Calculated properties

SiH₂Cl₂ on the Si-terminated (112) surface of tetragonal WSi₂ bearing 4.0 N(CH₃)₂ species per nm², 1.24 nm² cell | optB88-vdW//rev-vdW-DF2 (remark: the same calculation in rev-vdW-DF2 missed its lab check on clean surfaces) | chemisorption or physisorption energy (negative if bound): -0.46 eV | change in adsorption energy relative to the clean surface (positive = weaker binding): 0.00 eV
AlH₂(Me-amd) fragment at the Al/Ru-terminated RuAl (110) surface, Me-amd: N,N'-dimethylacetamidinate | optB88-vdW//rev-vdW-DF2 (remark: the same calculation in rev-vdW-DF2 missed its lab check) | chemisorption or physisorption energy (negative if bound): -3.82 eV | formation energy referenced to solid Al and gas-phase CH₄, NH₃ and H₂: 0.02 eV
CO₂/Ta(110), clean surface, coverage 0.81 per nm², intact | r2SCAN+rVV10 (remark: this method missed its lab check; at best metastable, as a reacted form is lower in r2SCAN+rVV10) | E_slab+ads − E_slab − E_ads,free: -2.82 eV
WCl5 adsorbed on bare rutile SnO2(110), coverage 0.78 per nm², intact | rev-vdW-DF2//r2SCAN+rVV10 (remark: not checked against measurements; the gap nearly closes, so it's sensitive to the cell and method; depends on the slab's thickness; at best metastable, as a reacted form is lower in r2SCAN+rVV10) | E_slab+ads − E_slab − E_ads,free: -2.31 eV
N₂H₄ adsorbed on F-precovered Ru(0001) with 11.8 F atoms per nm², 1.02 nm² cell | r2SCAN+rVV10//rev-vdW-DF2 (remark: the same calculation in rev-vdW-DF2 missed its lab check on clean surfaces) | chemisorption or physisorption energy (negative if bound): -3.26 eV | change in adsorption energy relative to the clean surface (positive = weaker binding): -1.35 eV
CF₂/AlN(0001) with OH and H₂O on the top-layer Al atoms in a 3:1 ratio, coverage 1.00 per nm², intact | RPBE-D3//r2SCAN+rVV10 (remark: not checked against measurements; the slab has an unscreened polarization field; the surface is metastable, as it has a lower form; at best metastable, as a reacted form is lower in r2SCAN+rVV10) | E_slab+ads − E_slab − E_ads,free: -0.25 eV
H2O adsorbed on Ir(211) precovered with 1.6 (MeCp) per nm², 1.82 nm² cell | RPBE//rev-vdW-DF2 (remark: the same calculation in rev-vdW-DF2 missed its lab check on clean surfaces) | chemisorption or physisorption energy (negative if bound): -0.16 eV
SiH₃Cl on Ni/Si-terminated NiSi(111) with 7.8 preadsorbed Ni atoms/nm², 1.16 nm² cell | rev-vdW-DF2 (remark: this method missed its lab check on clean surfaces; an adsorbed state may be short-lived; it may split as it lands) | chemisorption or physisorption energy (negative if bound): -1.50 eV